Calculated properties

We ran r²SCAN on Sr3VAsO8 (No. 160) (remark: doubtful: the cell and its end members may not have kept one structure) and found that its ΔH_mix relative to Sr3V2O8 (R-3m) and Sr3As2O8 (R-3m) is -0.174 meV atom⁻¹.